DFT results

Mg2CdS2Se [Cmc21, no. 36], (010) surface plane, 7.1 Å thick layer by HISS (remark: doubtful: it includes the strain energy of another functional's geometry) → surface energy σ 0.5 J/m²
VNi2Al3 [P4/mmm] by MACE-MPA-0 (machine-learned potential) (remark: without LO-TO splitting) → ω_max(Γ) 310 1/cm
MnHfF6 [R-3, no. 148], (10-10) surface plane, 6.7 Å thick layer by r2SCAN → calculated energy band gap 4.0 eV
Ti2Ta2Ru3Cu [R3m] by r2SCAN → mean atomic volume 15 A^3/atom
SrGeN2 [P21/c, no. 14] by r2SCAN+SOC → average electron effective mass 0.32 mₑ
Na2Mn3Cl8 [R-3m, no. 166] by mBJ → largest on-site spin moment 4.480 Bohr magnetons
Ga3Al5As6Sb2 [R3m], Ge substituting for As (site 4 of 6), 16.7% Ge by BEEF-vdW → calculated HOMO-LUMO gap 0.000 eV
Ga5Al3As2Sb6 [Pm, no. 6], neutral antimony-on-gallium antisite defect (SbGa) (site 5 of 5), 32-atom simulation cell, with respect to the elemental phases by SOGGA (remark: doubtful) → E_f 1.3 eV